HSE06+BSE run on AlYGeO5 (Pbam, orthorhombic), sheared by +3.38% between the [100] and [001] axes finished: refractive index at 589 nm including excitonic effects = 1.959
HSE06+BSE run on CdB2O3F2 (P31m) finished: refractive index at 589 nm including excitonic effects = 1.814
HSE06+BSE run on chalcopyrite copper aluminum disulfide, sheared by +6.75% between the [100] and [001] axes finished: refractive index at 589 nm including excitonic effects = 2.579; vs measured: unstrained CuAlS2 (chalcopyrite, I-42d): refractive index 2.4
HSE06+BSE run on pyrite-type SiN2, uniaxial strain ∥ [001]: -1.2% finished: refractive index at 589 nm including excitonic effects = 2.329